Computed values

With DFT-r2SCAN, we obtain for V₂PdN [#59] a formation energy from the elements of -0.8 eV per atom.
With DFT-r2SCAN, we obtain for ZrPd₅Au₆ [#71] a formation energy from the elements of -0.3 eV per atom.
Calculations on Sc₂Mn₄Ni₃C₃ [#15] with DFT-r2SCAN yield a formation energy from the elements of -0.3 eV per atom.
Calculations on Tl₄Cu₃F₁₀ [#139] with r2SCAN+U yield a formation energy from the elements of -1.9 eV per atom.
With r2SCAN+rVV10, we obtain for C₃H₁₁IN₂ [#14] a formation energy from the elements of -0.3 eV per atom.
Calculations on ZrNbN [#129] with DFT-r2SCAN yield a formation energy from the elements of -1.3 eV per atom.
Calculations on Sr₅YS₆ [#12] with r2SCAN+rVV10 yield a formation energy from the elements of -2.4 eV per atom.
With DFT-r2SCAN, we obtain for Ag₃Sc₃NpS₈ [#166] a formation energy from the elements of -1.5 eV per atom.
With DFT-r2SCAN, we obtain for Mg4CoSn [Immm] a formation energy from the elements of 0.0 eV per atom.
With r2SCAN+rVV10, we obtain for Pb₅S₂Br₆ [#12] a formation energy from the elements of -0.9 eV per atom.
With DFT-r2SCAN, we obtain for Ba₂AgZn₂Al [#72] a formation energy from the elements of -0.2 eV per atom.
With r2SCAN+rVV10, we obtain for Rb₂MgSnS₄ [#82] a formation energy from the elements of -1.2 eV per atom.
With DFT-r2SCAN, we obtain for BaAg₂Ga₂ [#139] a formation energy from the elements of -0.3 eV per atom.
With DFT-r2SCAN, we obtain for Cs₂Pu(PO₄)₂ [#164] a formation energy from the elements of -2.7 eV per atom.
Calculations on Li2TlPuO6 [R3] with DFT-r2SCAN yield a formation energy from the elements of -1.9 eV per atom.
Calculations on NbI2Br2 [Immm] with r2SCAN+rVV10 yield a formation energy from the elements of -0.8 eV per atom.
Calculations on Rb₄NaCe₃Se₈ [#166] with r2SCAN+rVV10 yield a formation energy from the elements of -1.8 eV per atom.
With DFT-r2SCAN, we obtain for Sc₄NiPd₃ [#123] a formation energy from the elements of -0.8 eV per atom.
Calculations on K3Na3CoF8 [R-3m] with r2SCAN+U yield a formation energy from the elements of -2.8 eV per atom.
With DFT-r2SCAN, we obtain for VCrCo₆ [#187] a formation energy from the elements of 0.1 eV per atom.
With r2SCAN+rVV10, we obtain for Sc₃AlTe₆ [#36] a formation energy from the elements of -1.1 eV per atom.
With DFT-r2SCAN, we obtain for BaIrZn₂Ga [#123] a formation energy from the elements of -0.5 eV per atom.
With DFT-r2SCAN, we obtain for Ba2Ir12Si7 [P-6] a formation energy from the elements of -0.6 eV per atom.
Calculations on ScZr4Pt5Sn5 [R3m] with DFT-r2SCAN yield a formation energy from the elements of -1.1 eV per atom.